When NiPbO3 (space group #161) is calculated with r2SCAN+U+rVV10, the E_f is -1.2 eV per atom.
When KCuF4 (space group P21/c) is calculated with r2SCAN, the D_calc is 3.65 g cm⁻³, the decomposition energy (negative if stable) is 6 meV per atom and the cohesive energy (E_coh) is 3.57 eV per atom.
When Sc5As3P (space group P4/nmm) is calculated with PBEsol, the PBEsol temperature derivative of pressure at constant volume and 300 K is 2.80 MPa/K.
We ran r2SCAN+U on Mo2MnO7 (space group #12) and found that its calculated electronic band gap is 1.1 eV.
We ran r2SCAN on Rh4CaSrB4 (space group #22) and found that its D_calc is 6.57 g cm⁻³, its decomposition energy (negative if stable) is 3 meV per atom, its cohesive energy (E_coh) is 5.71 eV per atom and its density of states at the Fermi energy is 0.17 per eV per atom.
When BiKO2 (space group #166) is calculated with r2SCAN, the net magnetization is 0.0 Bohr magnetons per atom.
We ran GW (G₀W₀@r2SCAN) on Na6O8S2 (space group #160) (start: r²SCAN) and found that its calculated electronic band gap is 6.5 eV.
When Mn2TlAsS (space group I4mm) is calculated with r2SCAN, the site magnetic moment (max.) is 3.87 μ_B, the J_s is 0.00 T and the energy change from FM to the most stable non-FM ordering is -488 meV per magnetic atom.
We ran r2SCAN+D4 on SbAsTe2Se (space group #160) and found that its D_calc is 6.07 g cm⁻³ and its decomposition energy (negative if stable) is 14 meV per atom.
When TlOH·H2O (space group #36) is calculated with optB86b-vdW, the atomic volume is 12 Å³ per atom.
When Mo4LaN5 (space group #123) (no spin) is calculated with r2SCAN, the D_calc is 7.94 g cm⁻³, the cohesive energy (E_coh) is 5.85 eV per atom and the density of states at the Fermi energy is 0.28 per eV per atom.
We ran r2SCAN on LaZn2Al2 (space group I4/mmm) and found that its E_f is -0.5 eV per atom.
When Ir8Y3B6 (space group #69) is calculated with r2SCAN, the atomic volume is 14 Å³ per atom.
We ran r2SCAN+rVV10 on MnCs2At4 (space group #121) (remark: the magnetic order is undecided) and found that its site magnetic moment (max.) is 4.49 μ_B, its J_s is 0.17 T and its energy change from FM to the most stable non-FM ordering is 0.0 meV per magnetic atom.
We ran r2SCAN on Pb2TlSbTe4 (space group #65) and found that its modulus of rigidity is 23 GPa and its tensile modulus is 58 GPa.
When Al3Fe5O12 (space group #7) is calculated with r2SCAN, the calculated electronic band gap is 1.6 eV.